DFT results

Compound; Space group; System; expt.; Method; Remark; Mean electron mass [electron masses]
M-NbGdO4; -; under uniaxial strain of +1% in the [010] direction; -; DFT (r2SCAN); doubtful; 1.24
BaTeBr6; C2/m, monoclinic; -; -; AM05; -; 0.27
ReO3-type WO3; -; P = 20 GPa; WO3 (P21/c) at ambient pressure: electron mass = 0.9 m_e (298 K, approximate value); MN12-SX; doubtful; 0.27
rubidium copper titanium sulfide (Rb2Cu2TiS4); P4_2/mcm, tetragonal; +1% (001) biaxial strain; -; DFT (r2SCAN); -; 1.04
lanthanum tin bromide (La2SnBr2); P-3m1, trigonal; -; -; r2SCAN+D3(BJ); -; 0.33
Cd2As2O7; P-1, triclinic; using the Mg2As2O7 cell parameters; -; DFT (r2SCAN); -; 0.32
CaSrSiO4; Cmcm, orthorhombic; -; -; hybrid DFT (HSE06); -; 0.57
barium titanium sulfide (BaTiS4); C2/c, monoclinic; -; -; hybrid DFT (HSE06); doubtful; 2.12
tetragonal PbTiO3; P4mm; -; -; r2SCAN+SOC; doubtful; 1.04
N2O; Pnma, orthorhombic; P = 4 GPa; -; HSE06+D3; -; 1.57
Zn3CaSe3Te; R3m, rhombohedral; -; -; DFT (r2SCAN); -; 0.16
C4O2Se4; P2_1/c, monoclinic; +1.5% (010) biaxial strain; -; EV93; -; 2.12
scandium aluminum telluride (ScAlTe3); Cmc2_1, orthorhombic; -; -; rev-vdW-DF2; -; 0.54
Ag2KPSe4; I222, orthorhombic; -; -; MGGAC; -; 0.73
C16F8I2; P2_1/c, monoclinic; P = 8 GPa; -; HSE06+D3(BJ); -; 1.97
C30H36Br2N2O4; P-1, triclinic; P = 1 GPa; -; vdW-DF2; -; 3.15
C4H9N7; P21/m; at 8 GPa; -; r2SCAN+D3(BJ); -; 2.27
C16H11IO; P1; at 2 GPa; -; EV93; -; 2.78
C8H6Te2; P21/c; -; -; rVV10; doubtful; 1.89
CH4N2Se; P2_12_12, orthorhombic; -; -; r2SCAN+D3(BJ); -; 1.21
Y-Rh-Zn compound YRhZn4; F-43m, cubic; -; -; DFT (r2SCAN); -; 0.75
MoW3Te8; Imm2; +2% biaxial strain in the (010) plane, other dimensions held; -; r2SCAN+rVV10; -; 0.55
C13H10N4O5; C2; -3% biaxial strain in the (010) plane; -; HISS; -; 3.10
potassium tantalum iodide (KTaI6); C2/m, monoclinic; -; -; DFT (LDA); -; 0.76